Calculated properties

A (010)-oriented slab of IrNiO4 (about 12 Å thick ({110} on the underlying tetragonal axes)) was studied in HSE06 hybrid DFT, where its net magnetization equals 0.2 μB/atom.

Within vdW-DF2, ScAg3Zn8 (P3m1) is found to have a V/N of 17 Å3/atom.

Within r2SCAN meta-GGA, Ta4TiV3Fe4 (P2/m) is found to have a formation energy of 0.0 eV per atom.

Hf5CN4 (I4/mmm, #139) was studied in HSE06 hybrid DFT (remark: doubtful: it includes the strain energy of another functional's geometry), where its formation energy equals -1.7 eV per atom.

Mn substituting for Pt in Pt2CuAl (P4/mmm) (1 in 16) was studied in HSE06 hybrid DFT, where its density of states within about 0.4 eV of the Fermi energy equals 0.182 states/eV per atom, its spin polarisation of the electronic states near the Fermi level equals -10.14 %, its total magnetization of the cell equals 4.493 Bohr magnetons and its maximum local spin moment equals 4.319 Bohr magnetons.

A neutral As vacancy (next to 3 Ga and 1 In) in InGa3As3Sb (Pm) (32-atom cell, from the pure elements) was studied in PET-OMAD-S (machine-learned potential), where its ΔE_f equals 2.6 eV.

Within r2SCAN meta-GGA, DyWB4 (Pbam, #55) is found to have a density of states within about 0.4 eV of the Fermi energy of 0.314 states/eV per atom, a spin polarisation of the electronic states near the Fermi level of -56.64 % and a maximum local spin moment of 4.824 Bohr magnetons.

The (010) surface of K2Se5 (C2/m) (12.4 Å film) was studied in TM (remark: doubtful: it includes the strain energy of another functional's geometry), where its specific surface energy equals 0.3 J/m².